compound, symmetry, case, functional, CBM effective mass [m0]
cubic SrPbTi2O6, Fm-3m, uniaxially strained by -0.75% along [111], PBE, 0.64